Simulation summary

substrate-free ZrO2 film with a thickness of 8 cation layers, cut parallel to the (011) plane of the polar Pca21 crystal, polar axis c, with 2 H2O taken up on each face and 1 × (H⁺ taken off on the positive face and H⁺ added on the negative face) per 38 Å² cell | PBEsol on r2SCAN+rVV10 geometries (remark: not checked against measurements; the bare film is only metastable) | energy change from the bare film (per cell, taking up H2O, negative if favorable): -6.445 eV
a free-standing (111) film of 5 cation layers cut from polar orthorhombic (Pca21) Hf0.5Zr0.5O2, polar axis c, Hf and Zr in alternate planes, at -1.5% biaxial strain, with 1 × (OH⁻ added on the positive face and H⁺ added on the negative face) per 44 Å² cell | LDA on r2SCAN+rVV10 geometries (remark: not checked against measurements; the bare film is only metastable) | energy change from the bare film (per pair of charges put on the faces, taking up H2O, negative if favorable): -2.791 eV
substrate-free HfO2 film with a thickness of 6 cation layers, cut parallel to the (100) plane of the polar Pca21 crystal, polar axis c, with 4 H2O taken up on each face per 25 Å² cell | one-shot HSE06 on r2SCAN+rVV10 orbitals and geometries (remark: the same calculation in r2SCAN+rVV10 missed its lab check; the bare film is only metastable) | energy change from the bare film (per H2O taken up, negative if favorable): -0.887 eV